At the SevenNet-0 (machine-learned potential) level, monoclinic Cd2Ti2SnO8 (cadmium titanium tin oxide) (C2/m, #12) (remark: doubtful: the cell is unstable against strain in DFT) shows a bulk modulus of 125 GPa.
At the PET-OMAD-S (machine-learned potential) level, tetragonal intermetallic Nb3Ir2 (P4/mmm, #123) shows a bulk modulus of 221 GPa.
According to vdW-DF2, trigonal KInBiH (potassium indium bismuth hydride) (P3m1, #156) has a bulk modulus of 17 GPa.
According to DFT (PBEsol), trigonal ordered CdSe0.5Te0.5 (P3m1, #156) has a bulk modulus of 45 GPa.
According to DFT (PBEsol), hexagonal YCu3B2 (yttrium copper boride) (P6/mmm, #191) has a bulk modulus of 164 GPa.
According to PET-OMat-S (machine-learned potential), SrAg2Sn2 (Pmmn) has a bulk modulus of 49 GPa.
At the PET-MAD-S 1.6 (machine-learned potential) level, B2 ZnY (Pm-3m, #221) shows a bulk modulus of 64 GPa. Experiment gives ZnY (Pm-3m) a bulk modulus of 62 GPa.
At the r2SCAN+rVV10 level, orthorhombic RuF2I2 (Cmmm, #65) (remark: not the ground state; doubtful: it relaxed to a cell whose proportions differ from the given one's by over 8%) shows a bulk modulus of 20 GPa.
At the SevenNet-0 (machine-learned potential) level, orthorhombic ordered PbS0.2Se0.8 (Immm, #71) shows a bulk modulus of 43 GPa.
At the HSE06 hybrid DFT level, trigonal Nb2CuCS2 (P3m1, #156) shows a bulk modulus of 161 GPa.
According to r2SCAN meta-GGA, Ga2Al2As3Sb (R3m) (on the lattice of Ga2Al2P3Sb) has a bulk modulus of 96 GPa.
According to PET-MAD-S 1.6 (machine-learned potential), tetragonal Sr2BaPBi (P4/mmm, #123) has a bulk modulus of 29 GPa.
According to rVV10, NbSSe (R3m) has a bulk modulus of 48 GPa.
According to PET-OMat-S (machine-learned potential), Hf3ZrFe8 (R3m) has a bulk modulus of 114 GPa.
At the r2SCAN meta-GGA level, trigonal intermetallic Au7Ag2 (P-31m, #162) shows a bulk modulus of 144 GPa.
At the PET-MAD-S 1.6 (machine-learned potential) level, rhombohedral Ti2SiN (R-3m, #166) shows a bulk modulus of 160 GPa.